DFT results

DFT-r2SCAN gives V9Te7Se (P1) (remark: doubtful: it includes the strain energy of another functional's geometry) an energy of mixing from V9Se8 and V9Te8 in the P1 structure of 4.716 meV/atom.